DFT results

- CaLu2O4 (Fd-3m), neutral O vacancy, 28-atom cell: DFT-r2SCAN mean outward NN displacement Δr around the defect 0.042 Å, largest atomic shift in the host crystal 0.052 Å
- TaIrCoAl (P4mm, no. 99): vdW-DF-cx N(E) within ~0.4 eV of E_F 0.640 states/eV per atom